Simulation summary

Calculations on Cu$_{2}$Sb (dicopper antimonide) (space group P4/nmm) with PBE+D3(BJ) yield a near-Fermi-level density of states (DOS, window half-width ≈ 0.2 eV) of 0.308 states/eV per atom. Calculations on the (110) face of zincblende indium(III) antimonide (space group F$\bar{4}$3m) (film thickness 6.9 Å) with DFT (PBEsol) yield a surface energy σ of 0.47 J m-2. With DFT (r2SCAN), we obtain for C$_\text{N}$ (site 3 of 3) in AlGa$_{5}$N$_{6}$ (space group P31m) (16.7% C-doped) an a of 5.522 angstrom, a c-axis lattice parameter of 5.228 angstrom, a ⟨d⟩ from the doped site to its 4 NNs of 1.964 angstrom and a relative change in volume per atom of 2.216 %. With PW91, we obtain for Ga substituting for Si (next to 3 C and 1 Si) in Ge3Si3C2 (space group R3m) (1 in 12) a near-Fermi-level density of states (DOS, window half-width ≈ 0.4 eV) of 0.083 states/eV per atom. Calculations on PtLi (space group Pm$\bar{3}$m) with DFT (PBE) yield an a of 2.950 angstrom. With PET-OMat-S (machine-learned potential), we obtain for Ge$_{2}$Sn$_{3}$SiN$_{8}$ (space group Cm) a cell volume per atom of 11.6 Å³/atom. With DFT (PBEsol), we obtain for NbRu3Al2 (space group Cmmm) a formation energy per atom of -0.62 eV per atom. With DFT (PBE), we obtain for the (100) surface of Co2NiSi6 (space group I4/mmm) (5.6 Å film) a near-Fermi-level density of states (DOS, window half-width ≈ 0.2 eV) of 0.480 states/eV per atom. With DFT (r2SCAN), we obtain for ordered Sn$_{0.5}$Si$_{2.5}$N$_{4}$ (space group Pm) a CBM effective mass of 0.53 m0. Calculations on a sheet of Ge2IBr3 with DFT (PBE) yield a computed bandgap of 2.08 eV. With r²SCAN+D3(BJ), we obtain for a sheet of BiSbSe3 (space group R3m) (1 layer) (remark: doubtful) an ionization potential (IP) of 5.81 eV. Calculations on P substituting for S (site 3 of 5) in a sheet of HfSn2S5Se (20% P) with DFT (PBEsol) (remark: doubtful) yield a work function Φ of 6.05 eV.